Simulation summary

* extra B atom at an interstitial site near the amorphous Al₂O₃/amorphous InGaZn₄O₇ interface, 1.2 Å into the amorphous InGaZn4O7 from interface 1, bonded to 3 O at charge +3, bonded to 3 O at charge +1: HSE06 (remark: one site in one model; shallow levels aren't counted; its depth differs with its charge) only stable charge state within the gap of amorphous InGaZn₄O₇ 3 e
* ferroelectric orthorhombic hafnium dioxide, F_O–Ti_Hf, charge 0, spin 1/2, on the O site with 3 Hf at a mean 2.10 Å, about C1 symmetry, nucleus: Hf with 7 O at 2.04 to 2.23 Å, 3.33 Å from the atom with the most spin: HSE06 (remark: hardly checked against measurements for such a metal; the electron may be partly the host's own; the isotropic part lacks core polarization) ¹⁷⁷Hf HFC principal value Aii (lowest in magnitude) 10.0 MHz, intermediate-magnitude principal value of the ¹⁷⁷Hf hyperfine tensor 10.6 MHz, ¹⁷⁷Hf A-tensor eigenvalue of largest magnitude 10.9 MHz
* rutile TiO2 with 1 Nd for Ti and 1 interstitial H in 16 formula units, lowest arrangement found, stress-free, space group P1, the ideal rutile cell's axes a ≤ b: r²SCAN+rVV10 (remark: not checked against measurements; the rutile cell is partly reconstructed; the rutile cell can't hold a distortion that may lower it; the cell is polar, so this may be a frozen ferroelectric's response; undoped rutile TiO2 comes out much too soft; includes local shifts around the defects) P_ionic from formal oxidation states 11.0 μC/cm2
* MgCl₂(101̄4), ligand transfer Cl* + CH3COOH → CH3COO* + HCl, which hands CH3COO to a top Mg atom (originally bonded to 5 Cl), 1.56 nm² cell: rev-vdW-DF2//r²SCAN+rVV10 (remark: not checked against measurements) adsorption energy E_ads prior to reaction, with negative values for exothermic adsorption -1.04 eV, overall reaction energy, separated reactants to separated products 0.02 eV, ΔE from separated reactants to adsorbed products, prior to desorption -0.28 eV, E_des(product) 0.30 eV, ΔEr between separated reactants and separated products, surface in its lowest-lying structure found -0.19 eV
* Re (space group P63/mmc), dissolved Ga: PBEsol on r²SCAN geometries (remark: the same calculation in r2SCAN missed its lab check on differences between solutes) equilibrium vacancy-mechanism diffusion activation energy Q, measured from its lowest-energy site 5.02 eV
* Ga-Zn-O in the amorphous phase (Ga:Zn at. ratio 2:1), Ga atom (with a share of the trapped electrons; neighbours O at 1.91, 1.96 and 1.99 Å; nearest metal Zn at 2.46 Å; 1.59 Å from the defect) at an O vacancy (charge 0; the missing O was bonded to 2 Ga and 1 Zn; nearest metals Ga at 1.6 Å, Zn at 1.8 Å, Ga at 2.3 Å, Ga at 2.5 Å and Zn at 3.4 Å): LAK ΔSCF on r²SCAN geometries (remark: not checked against measurements; a learned potential made the glass) Ga 2p XPS binding energy shift vs. the mean over Ga atoms in the defect-free film -0.66 eV
* nitrogen-on-oxygen substitutional defect in amorphous indium-gallium-zinc oxide (In:Ga:Zn molar ratio of 4:1:1), at an O site originally bonded to In at 2.05 Å, In at 2.18 Å, In at 2.26 Å, In at 2.46 Å: HISS (remark: a learned potential made the glass; not checked against measurements, and a related check on crystals missed; one site in one model) energy of the oxygen vacancy filling reaction with half a molecule of N₂ (defect charge +2 unfilled and -1 filled, Fermi level at the conduction band minimum, negative if favoured) 1.22 eV
* diamond(111) with one H on each top C atom, etch step (*C)3CH + HF(g) → (*C)2CHF + *CH (HF breaking the C-C back bond), 0.88 nm² cell: r²SCAN+rVV10 (remark: this method missed its lab check on barriers) barrier height ΔE‡ above the adsorbed pre-reaction complex 5.48 eV, energy of the transition state with respect to the infinitely separated reactants 5.35 eV, reverse activation barrier 0.34 eV
* a perfect crystal of fcc Cu, pulled normal to (553) at 0 K with the lateral lattice held and no shear, in its smallest cell, which allows no slip: r2SCAN (remark: not checked against measurements) maximum normal stress in a first-principles tensile test 23.6 GPa
* vacuum-separated ZrO₂ (011) slab containing 8 cation planes and constructed from the non-centrosymmetric orthorhombic structure (space group Pca2_1), polar axis c, with 4 H2O taken up on each face and 1 × (H⁺ taken off on the positive face and H⁺ added on the negative face) per 38 Å² cell: one-shot HSE06 on r²SCAN+rVV10 orbitals and geometries (remark: not checked against measurements; some molecules are loosely bound and turn easily; sensitive to the arrangement of H; the k-mesh can miss a band edge) electron affinity of the P− face measured from the bulk EC 0.86 eV
* SiO₂/GaN structure with polar interfaces, O atom (bonded to 2 Si at 1.72 to 1.80 Å and 1 Ga at 1.96 Å; 0.8 Å from the defect's centre; 1.4 Å into the amorphous SiO2 from the interface at the N face (000-1) of GaN) at an O vacancy (charge +2; 1.7 Å into the amorphous SiO2 from the interface at the N face (000-1) of GaN) in a stack: PBEsol ΔSCF on HSE06 geometries (remark: atoms' shifts narrowly missed their lab check; one small model of the interface; atoms move off their sites) O 1s CLS vs. the same atom with the defect absent 3.56 eV, O 1s initial-state shift referenced to the same atom without the defect 3.73 eV, final-state (screening) contribution to the O 1s binding energy shift relative to the same atom in the defect-free structure -0.17 eV
* bare (0001)-oriented β-Si₃N₄ surface, O atom (in CHO; bonded to C, and to Si of the surface) of reacted HCOOH (split into OH (on Si) and CHO (on N and Si)), coverage 0.67 per nm²: PBEsol ΔSCF on r²SCAN+rVV10 geometries (remark: not checked against measurements; the surface is metastable, as it has a lower form; other products may be lower; less sure, as electrons probably drifted into a level that the hole pulls down) O 1s core-level shift (CLS) from the line of O bound to C in gas-phase HCOOH 0.11 eV
* gaseous La(NMe2)2(OH), name: bis(dimethylamido)(hydroxo)lanthanum: ωB97M-V//ωB97X-D3(BJ) N 2p character of the orbital vacated on vertical ionization 72 %, H 1s character of the orbital vacated on vertical ionization 18 %, La 5d character of the orbital vacated on vertical ionization 5 %, RMS radius of the orbital vacated by vertical ionization 1.8 angstrom
* reaction MoCp(CO)2(NO)* → Mo(cyclo[CCHCHCHCH])(CO)2(NO)* + H* on Mo(321) precovered with 6.6 CO per nm², 1.67 nm² cell: harmonic transition-state theory on r²SCAN+rVV10//rev-vdW-DF2 (remark: the same calculation in rev-vdW-DF2 missed its lab check on clean surfaces' barriers; may be too fast, as any rise to the separated fragments isn't counted) 200 °C forward rate constant, log10(k/s⁻¹) -6.4, 300 °C forward rate constant, log10(k/s⁻¹) -3.1, 400 °C forward rate constant, log10(k/s⁻¹) -0.7, log10 of the unblocked reaction probability per gas-surface encounter at 300 °C (no blocking by the layer) 0.0
* a free-standing (0001) film of 6 cation layers cut from wurtzite (P63mc) ZnO, 2×2 cell, with 3 × (Cl⁻ added on the positive face and H⁺ added on the negative face) per 36 Å² cell: LDA on r²SCAN+rVV10 geometries (remark: not checked against measurements; unsure, as the film's gap is nearly or fully closed in r2SCAN+rVV10; sensitive to the arrangement of H) E_vac(P+ face) − E_vac(P− face) 5.38 eV
* reaction Ta(N(CH3)2)4(NH)* + H* → Ta(N(CH3)2)3(NH)* + HN(CH3)2* on N-terminated ε-TaN(10-11): harmonic transition-state theory on RPBE//rev-vdW-DF2 log10 of the forward reaction rate per site in s⁻¹ at unit coverages and 200 °C -9.8, log10 of the forward reaction rate per site in s⁻¹ at unit coverages and 300 °C -5.8, log10 of the forward reaction rate per site in s⁻¹ at unit coverages and 400 °C -3.0, 300 °C reverse rate constant per site at unit coverages, log10(k/s⁻¹) -21.1
* splitting of surface-bound C₂H₂ into surface-bound CHC and H on the Al/Rh-terminated (110) face of RhAl already carrying 15.8 adsorbed aluminum atoms per square nanometer, 1.01 nm² cell: rev-vdW-DF2 (remark: this method missed its lab check on clean surfaces' barriers; the surface itself rearranges; an adsorbed state may be short-lived) reverse activation energy relative to the separately adsorbed products 0.91 eV
* reaction WO₂(C₂H₅)Cl* + H* → WO₂Cl* + C₂H₆* on the W(110) surface: RPBE//rev-vdW-DF2 transition-state energy relative to the separately adsorbed reactants 1.79 eV
* β-ZrF₄(100) slab with one ZrF₄ unit added, reaction Zr* + 4 F* + NH3(g) → ZrF3(NH2)(g) + HF(g) at the added Zr atom (originally bonded to 6 F), 1.54 nm² cell: ωB97M-V//r²SCAN+rVV10 (remark: r2SCAN+rVV10 missed its lab check on which materials etch) overall ΔE per removed atom 3.26 eV
* 4H-carborundum, Irᵢ, 4H polytype, charge +2, spin 1/2, about Cs symmetry, nucleus: Ir with 6 C at 2.17 to 2.36 Å and 5 Si at 2.18 to 2.63 Å, part of the defect and with the most spin: r²SCAN on HSE06 geometries (remark: transition-metal guests' couplings missed their lab check; this charge is never the stable one; sensitive to the k-mesh; the orbital term is left out, and may be large; the isotropic part lacks core polarization; in a test radical the isotropic part was over 25% off the all-electron value) anisotropic ¹⁹³Ir hyperfine constant b (A∥ = a + 2b) 13.0 MHz
* In-Ga-O in the amorphous phase (In:Ga at. ratio 1:5), O atom (bonded to 4 Ga; 2.93 Å from the defect) at interstitial H (charge -1; as H on metal; nearest metals Ga at 1.5 Å, In at 2.2 Å, Ga at 2.7 Å, Ga at 3.1 Å and Ga at 3.2 Å): r2SCAN (remark: not checked against measurements; a learned potential made the glass; usually not the lowest form at this charge; without the cell's charged background, about 0.2 eV higher per unit of positive charge; with the core hole its sign may differ) initial-state ΔBE(O 1s) vs. the O mean in the defect-free film 0.54 eV, defect-induced initial-state shift in the O 1s binding energy of the same atom 0.12 eV
* NbN (space group P-6m2), F migration by the interstitial mechanism, in the fastest direction, along [001]: PBEsol + harmonic transition-state theory on rescaled r²SCAN geometries and vibrations (remark: not checked against measurements) common logarithm of the diffusion constant in m² s⁻¹ at 100 °C -41.3, common logarithm of the diffusion constant in m² s⁻¹ at 400 °C -25.6, common logarithm of the diffusion constant in m² s⁻¹ at 800 °C -18.3, Arrhenius activation energy Ea of diffusion at 400 °C 2.61 eV, log₁₀ of the diffusivity prefactor in m²/s at 400 °C -6.0
* Cl-passivated Ge(110), reaction SiH3(g) + Cl* → SiH3Cl(g) (abstraction by a radical) at a surface Ge atom, 1.36 nm² cell: RPBE//r²SCAN+rVV10 (remark: not checked against measurements; includes the strain of a crowded layer) reaction energy ΔE, separated reactants → separated products -2.04 eV, energy of the adsorbed products relative to the separated reactants, before desorption -1.86 eV, energy required to desorb the gaseous product -0.18 eV
* clean anatase (101) face of TiO₂, reaction AlMe2(OiPr) → AlMe(OiPr)* + Me* (dissociative adsorption), 1.16 nm² cell: r²SCAN+rVV10 (remark: so low a frequency is only rough) saddle-point imaginary-mode frequency (lower bound) 76 1/cm